Simulation summary

When the reaction H(g) + CH3* → CH4(g) (abstraction by a radical) at a surface Si atom on 3C-SiC(001)-2×1, otherwise covered with H (H on an adjacent Si, 1.52 nm² surface cell) is calculated with r2SCAN+rVV10 (remark: this method missed its lab check on barriers; a higher saddle may lie on the way), the ETS − E(separated reactants) is 0.66 eV and the reverse activation energy from the adsorbed products is 2.03 eV.